First-principles data

Q: What does r2SCAN meta-GGA give for Ti on Si's site in ZrSiO4 (I41/amd) (remark: this charge state isn't settled)?
A: The distance from the Ti atom to its nearest neighbour, O (charge +2) is 1.78 Å, the displacement of the Ti atom from the lattice site (charge +2) is 1.03 Å, the distance from the Ti atom to its nearest neighbour, O (charge +1) is 1.76 Å, the displacement of the Ti atom from the lattice site (charge +1) is 0.07 Å, the distance from the Ti atom to its nearest neighbour, O (charge 0) is 1.79 Å and the displacement of the Ti atom from the lattice site (charge 0) is 0.00 Å.

Task: estimate the r2SCAN meta-GGA result for Ti on Hf's site in HfZrO4 (P21) (an ordered alloy) (remark: this charge state isn't settled).
Answer: distance from the Ti atom to its nearest neighbour, O (charge -4) 2.11 Å and displacement of the Ti atom from the lattice site (charge -4) 0.59 Å